First-principles data

Crystal  Space group  System  Method  Result
HgHfCl6  R-3  -  r2SCAN  lowest zone-center optical phonon frequency (negative if imaginary) 41.62 cm^-1; average ε∞ 4.094; n_avg (long-wavelength limit, mean over directions) 2.023; double refraction (ne − no) 0.060
La2Zn2AsSbO2  P4mm  +2.4% isotropic strain within the (001) plane  MACE-MPA-0 (machine-learned potential)  V/N 21 A^3/atom